Computed values

compound, space group, system, functional, remark, result
beta-Ga2O3, No. 12, "vanadium replacing Ga, Ga site with 4 O ligands, mean bond length 1.84 Å, net spin moment 0 μB when the charge is +2 and 1 μB when it is +1, metastable geometry at charge +1", DD-r2SCAN, -, transition level above valence band (+2/+1) 2.35 eV; transition level below conduction band (+2/+1) 3.19 eV
YAG (Y3Al5O12), Ia-3d, Fe on Y's site, r2SCAN with HSE06 band edges, less sure for a partly filled d or f shell; the host's gap may be too narrow; this method missed its lab check, transition level above valence band (+1/0) 0.96 eV; transition level below conduction band (+1/0) 5.29 eV; transition level above valence band (0/-1) 3.45 eV; transition level below conduction band (0/-1) 2.80 eV
alpha-quartz GeO2, No. 152, "N replacing O, M_tot = 2 μ_B at q = +1, M_tot = 1 μ_B at q = 0", HISS, the same atoms are lower as another defect; this method missed its lab check, transition level above valence band (+1/0) 2.13 eV; transition level below conduction band (+1/0) 4.78 eV
wurtzite ZnO, P63mc, "As on O's site, net spin 1 μB at charge +4 and 0 μB at charge +3", DD-r2SCAN, it has rearranged away from the named sites; one charge is never the lowest (negative U); the same atoms are lower as another defect; an unsure charge correction, transition level above valence band (+4/+3) 0.92 eV; transition level below conduction band (+4/+3) 2.43 eV
ordered Hf0.5Zr0.5O2, No. 7, "oxygen divacancy, two O sites: 2 Hf + 2 Zr at d̄ = 2.19 Å, and 2 Hf + 2 Zr at d̄ = 2.19 Å, M = 0 μB (q = 0), 1 μB (q = -1), metastable at q = 0", HISS, one charge is never the lowest (negative U); this method missed its lab check, transition level above valence band (0/-1) 5.66 eV; transition level below conduction band (0/-1) 0.83 eV
ordered Mg0.125Zn0.875Se, No. 216, "Ta interstitial, ordered phase of the alloy", DD-RSH-CAM, "a lower state may be missing; spin-orbit coupling matters here, and is left out; less sure for a partly filled d or f shell; this method missed its lab check", transition level above valence band (+3/+2) 0.67 eV; transition level below conduction band (+3/+2) 2.53 eV; transition level above valence band (+2/+1) 2.57 eV; transition level below conduction band (+2/+1) 0.63 eV
CO_S in free-standing monolayer 1T-SnS2, -, -, dielectric-dependent range-separated hybrid r2SCAN, the defect holds the carrier little better than the perfect sheet does; the same atoms are lower as another defect; a charge is only barely stable; such values missed their lab check, transition level above valence band (+2/+1) 0.65 eV; transition level below conduction band (+2/+1) 2.93 eV; transition level relative to the vacuum level (+2/+1) -7.38 eV
PbZrO3, No. 55, Ag replacing Zr, G0W0@r2SCAN + r2SCAN relaxation energies, less sure for a partly filled d or f shell; the host's gap is unsure; not converged with the cell's size; not checked against measurements, transition level above valence band (0/-1) 0.51 eV; transition level above valence band (-1/-2) 1.00 eV; transition level above valence band (-2/-3) 1.10 eV
zinc blende GaSb, -, "Sb vacancy, M_tot = 0 μ_B at q = +1, M_tot = 1 μ_B at q = 0", HISS, one charge is never the lowest (negative U); this method missed its lab check, transition level above valence band (+1/0) 0.65 eV; transition level below conduction band (+1/0) 0.43 eV
additional cobalt atom in the amorphous GeS2 matrix, -, averaged over the lowest-energy site in each cell, DFT-r2SCAN, not checked against measurements; a learned potential made the glass; the guest binds to a flaw of the glass in some cells; charge or spin leaves the guest in some cells; inside a band, transition level above valence band (+3/+2) -0.83 eV; transition level above valence band (+2/+1) -0.26 eV
4H-SiC, -, "B replacing Si neighboring Al replacing Si, most favourable atomic arrangement for each defect charge", DD-r2SCAN, not checked against measurements, transition level above valence band (0/-1) 0.50 eV; pressure coefficient of the transition level's height above the valence band (0/-1) 3 meV/GPa; pressure coefficient of the transition level's depth below the conduction band (0/-1) 0 meV/GPa
monoclinic ZrO2, P21/c, "Mg on Zr's site next to Nb on Zr's site, in its lowest form at each charge", DFT-r2SCAN, the pair may not be bound; not checked against measurements, transition level above valence band (-2/-3) 4.10 eV; pressure coefficient of the transition level's height above the valence band (-2/-3) 31 meV/GPa; pressure coefficient of the transition level's depth below the conduction band (-2/-3) -31 meV/GPa
cubic Dy2O3, -, "Co replacing Dy, substitutional site 8a, coordination number 6 with O ligands, mean bond length at the site 2.28 Å", r2SCAN with HSE06 band edges, less sure for a partly filled d or f shell; the host's gap may be too narrow; this method missed its lab check, transition level above valence band (-1/-2) 4.96 eV; transition level below conduction band (-1/-2) 0.49 eV
Si2CN4, No. 41, Mo replacing Si, DFT-HSE06, less sure for a partly filled d or f shell; the host's gap may be too narrow, transition level above valence band (+2/+1) 0.80 eV; transition level below conduction band (+2/+1) 4.98 eV; transition level above valence band (+1/0) 2.01 eV; transition level below conduction band (+1/0) 3.77 eV; transition level above valence band (0/-1) 3.73 eV; transition level below conduction band (0/-1) 2.05 eV
normal spinel MgAl2O4, -, Ru interstitial, r2SCAN with HSE06 band edges, a lower state may be missing; the guest may have taken a host atom's site; less sure for a partly filled d or f shell; an unsure finite-size correction; the host's gap may be too narrow, transition level above valence band (+4/+3) 1.48 eV; transition level below conduction band (+4/+3) 5.70 eV
Al8SbAs7, F-43m, "Hf on Al's site, an ordered alloy, on the 16e site with 4 As neighbours at a mean 2.48 Å", r2SCAN with HSE06 band edges + a polaron self-interaction correction, "spin-orbit coupling matters here, and is left out; less sure for a partly filled d or f shell; this method missed its lab check", transition level above valence band (+1/0) 1.36 eV; transition level below conduction band (+1/0) 0.29 eV
baddeleyite-type HfO2, -, "Y replacing Hf neighboring S replacing O, most favourable atomic arrangement for each defect charge", DD-r2SCAN, not checked against measurements, transition level above valence band (+1/-1) 2.66 eV; pressure coefficient of the transition level's height above the valence band (+1/-1) -25 meV/GPa; pressure coefficient of the transition level's depth below the conduction band (+1/-1) 33 meV/GPa
2H-MoSe2, No. 194, I replacing Se, DD-RSH-CAM, not converged with the cell's size; a charge may not be stable; this method missed its lab check, transition level above valence band (0/-1) 1.30 eV; transition level below conduction band (0/-1) 0.08 eV
wurtzite GaN, P63mc, "F on N's site next to Sc on Ga's site, net spin 0 μB at charge +2 and 1 μB at charge +1", DFT-r2SCAN, one charge is never the lowest (negative U); this method missed its lab check, transition level above valence band (+2/+1) 2.12 eV; transition level below conduction band (+2/+1) 0.24 eV
Hf on N's site in free-standing monolayer h-BN, -, -, r2SCAN+rVV10, such values missed their lab check, transition level above valence band (+2/+1) -1.55 eV; transition level relative to the vacuum level (+2/+1) -7.59 eV
interstitial O in amorphous InGaZnO4 (cooled at 270 K/ps), -, "at a site where it rests at charge 0 as a peroxide ion, with O bonded to Zn at 2.00 Å, In at 2.09 Å, and O bonded to In at 2.12 Å, Zn at 2.27 Å, Zn at 2.32 Å", DFT-r2SCAN, "a learned potential made the glass; not checked against measurements, and a related check on crystals missed; one site in one model; includes a lasting rearrangement of the glass; the holes would rather be in the valence band", transition level above valence band (0/-2) -0.01 eV
α-AlF3, No. 167, Bi replacing Al, r2SCAN with HSE06 band edges, "spin-orbit coupling matters here, and is left out; an unsure finite-size correction; the carriers may be the host's own; a charge may not be stable; the host's gap may be too narrow", transition level above valence band (+2/+1) 1.45 eV; transition level below conduction band (+2/+1) 9.06 eV
zinc-blende GaAs, F-43m, "C on As's site next to Ga on As's site, in its lowest form at each charge", DD-r2SCAN, the spin is unsure, transition level above valence band (+1/0) 0.08 eV; pressure coefficient of the transition level's height above the valence band (+1/0) -6 meV/GPa; pressure coefficient of the transition level's depth below the conduction band (+1/0) 120 meV/GPa
H adatom on a freestanding BiOCl monolayer, -, -, r2SCAN+rVV10 + spin-orbit coupling, such values missed their lab check, transition level above valence band (-1/-2) 3.59 eV; transition level below conduction band (-1/-2) -0.75 eV; transition level relative to the vacuum level (-1/-2) -4.14 eV
ordered Sc0.125Al0.875N, No. 8, "Ce replacing Sc, ordered phase of the alloy", DD-RSH-CAM, less sure for a partly filled d or f shell; not checked against measurements, transition level above valence band (+1/0) 3.55 eV; transition level below conduction band (+1/0) 2.45 eV
additional tin atom in the amorphous TiO2 matrix, -, averaged over the lowest-energy site in each cell, DD-PBE0 on r2SCAN geometries, "not checked against measurements; a learned potential made the glass; a charge between them is left out, as it didn't stay on the guest", transition level above valence band (+4/+2) 2.98 eV
zinc blende GaP, No. 216, "Ta replacing Ga, M_tot = 1 μ_B at q = +1, M_tot = 2 μ_B at q = 0", DD-r2SCAN, -, transition level above valence band (+1/0) 0.77 eV; transition level below conduction band (+1/0) 1.58 eV
hafnon (HfSiO4), -, "vanadium replacing Hf, M_tot = 1 μ_B at q = 0, M_tot = 2 μ_B at q = -1", HISS, this method missed its lab check, transition level above valence band (0/-1) 2.62 eV; transition level below conduction band (0/-1) 5.59 eV
ordered Ga0.875Al0.125As, No. 216, "Au replacing Ga, atomically ordered alloy, substitution at the 4a Wyckoff site, 4 neighbouring As atoms, average site–As distance 2.46 Å", DD-RSH-CAM, "spin-orbit coupling matters here, and is left out; may be too deep; less sure for a partly filled d or f shell; a less sure level", transition level above valence band (0/-1) 0.51 eV; transition level below conduction band (0/-1) 1.20 eV
rutile SnO2, No. 136, "O vacancy neighboring Zn replacing Sn, most favourable atomic arrangement for each defect charge", DFT-HSE06, not checked against measurements, transition level above valence band (+2/+1) 0.50 eV; pressure coefficient of the transition level's height above the valence band (+2/+1) -2 meV/GPa; pressure coefficient of the transition level's depth below the conduction band (+2/+1) 57 meV/GPa
MgZnSe2, P-4m2, "Bi on Zn's site, an ordered alloy", DD-RSH-CAM, "spin-orbit coupling matters here, and is left out", transition level above valence band (+1/0) 2.65 eV; transition level below conduction band (+1/0) 1.10 eV; transition level above valence band (0/-1) 3.11 eV; transition level below conduction band (0/-1) 0.65 eV
ordered Mg0.75Cd0.25Te, No. 215, "H replacing Te, ordered phase of the alloy", DFT-HSE06, "spin-orbit coupling matters here, and is left out; the host's gap may be too narrow; this method missed its lab check", transition level above valence band (+1/-1) 1.94 eV; transition level below conduction band (+1/-1) 0.82 eV